{"compound": "trigonal ordered Mg0.5Zn0.5O", "space_group": "P3m1", "system": "P3m1 order with 17% unlike pairs", "method": "vdW-DF-C09", "remark": "doubtful: it includes the strain energy of another functional's geometry", "energy relative to the P3m1 order with 33% unlike pairs [meV/atom]": 2.573}